Computed values

Q: What does DFT-r2SCAN give for CaMg₈Cu₄ (I4/mmm, No. 139)?
A: The shear modulus G is 26 GPa and the Young modulus is 68 GPa.

Task: estimate the DFT-r2SCAN result for Li₅InSn (R3m, No. 160).
Answer: shear modulus G 24 GPa and Young modulus 57 GPa

Q: What does DFT-r2SCAN give for HfNb₈B₁₂ (Immm, No. 71)?
A: The shear modulus G is 219 GPa and the Young modulus is 521 GPa.

Task: estimate the r2SCAN+rVV10 result for K₄GeSe₄ (P4̄3n, No. 218).
Answer: shear modulus G 10 GPa and Young modulus 27 GPa

Q: What does DFT-r2SCAN give for Cu₂CdGeTe₃Se (Cm, No. 8)?
A: The shear modulus G is 23 GPa and the Young modulus is 61 GPa.

Q: What does DFT-r2SCAN give for HfTaAl₆ (P4/mmm, No. 123)?
A: The shear modulus G is 107 GPa and the Young modulus is 251 GPa.

Task: estimate the r2SCAN+U result for langasite-type Ba₃Fe₃NbSi₂O₁₄.
Answer: shear modulus G 39 GPa and Young modulus 103 GPa

Q: What does DFT-r2SCAN give for Ba₃Ru₂O₉ (R3̄m, No. 166)?
A: The shear modulus G is 52 GPa and the Young modulus is 133 GPa.

Q: What does DFT-r2SCAN give for Be₂Si₂SbP₃ (C2, No. 5)?
A: The shear modulus G is 67 GPa and the Young modulus is 159 GPa.

Q: What does r2SCAN+rVV10 give for CoCd₄In₇Sn₄As₁₆ (I4̄, No. 82)?
A: The shear modulus G is 24 GPa and the Young modulus is 63 GPa.

Q: What does r2SCAN+rVV10 give for alpha-CdSO4 (Pmn21)?
A: The shear modulus G is 31 GPa and the Young modulus is 83 GPa.

Task: estimate the DFT-r2SCAN result for Sc₃Se (P6̄m2, No. 187).
Answer: shear modulus G 43 GPa and Young modulus 106 GPa